DFT results

compound	space group	method	remark	formation energy [eV per atom]
thallium germanide Tl₃Ge	P6₃/mmc	r2SCAN meta-GGA	doubtful: it includes the strain energy of another functional's geometry	0.3
gadolinium scandium telluride GdScTe₂	R3̄m	DFT (PBEsol)	-	-1.3
BaCaHfZrO6	I-4	r2SCAN meta-GGA	-	-3.6
Sc3Al2N5	R-3m	DFT (PBEsol)	-	-1.7
GeSi₂C₃	C2/m	DFT (PBE)	-	0.5
CoNi2Pd	P3m1	MACE-MPA-0 (machine-learned potential)	-	0.1
silver indium nitride AgIn₂N	P4/mmm	MS2	doubtful: it includes the strain energy of another functional's geometry	0.8
zinc indium aluminum oxide Zn₃InAlO₆	R3m	DFT (PBE)	doubtful: it includes the strain energy of another functional's geometry	-1.8
In8Se5S3	P3m1	r2SCAN+D3(BJ)	-	-0.7
intermetallic MnFe₂CoNi₈	P4mm	DFT (PBE)	-	-0.1
PbTiO₂Se	P4/mmm	MACE-MPA-0 (machine-learned potential)	-	-1.7
strontium magnesium iron fluoride Sr₄Mg₃FeF₁₆	Cm	PBE+U	-	-3.9